Formula & Symmetry & Functional & Result \\
\hline
Sc2ZrAg6 & C2/m & DFT (r2SCAN) & bare conduction-electron plasma energy Ep 2.63 eV; minimum Drude plasma frequency over polarization directions 2.06 eV; lowest bulk plasmon energy 10.76 eV; localized surface plasmon resonance quality factor −ε1/ε2 at 633 nm 0.06; αs (opaque sample) 45 %; fraction of daylight transmitted by a 10-nm-thick film 30 % \\
Ba3Ga2GeSi & Imm2 & DFT (r2SCAN) & Ba 5p electron count per atom (filled states) 6.0; normalized first moment of the occupied Ba 5p projected density of states about EF -13.94 eV; Ga 4s electron count per atom (filled states) 1.2; normalized first moment of the occupied Ga 4s projected density of states about EF -6.53 eV; Ga 4p electron count per atom (filled states) 2.6; normalized first moment of the occupied Ga 4p projected density of states about EF -2.67 eV \\
tetragonal MnCoN2 & I-42d & DFT (r2SCAN) & Co magnetic moment 2.06 μB; Mn magnetic moment -2.22 μB; N magnetic moment 0.18 μB \\
YTiRuSi2 & I-4m2 & DFT (r2SCAN) & worst-axis resistivity scaling figure of merit ρ0 × λ 39.9 ×10⁻¹⁶ Ω m² \\